DFT results

Calculations on RaCe2VO5 (Immm) with HSE06 hybrid DFT yield a largest magnitude of the magnetisation integrated over one V-centred atomic sphere of 1.98 Bohr magnetons and a largest magnitude of the magnetisation integrated over one Ce-centred atomic sphere of 0.92 Bohr magnetons. Calculations on orthorhombic Ba-Pd-Al compound BaPdAl3 (Cmcm) with r2SCAN meta-GGA yield a hyperbolic spectral bandwidth Δ(ħω) of 0.00 eV and an average interband contribution to Im(ε) in the 800–2500 nm range of 43.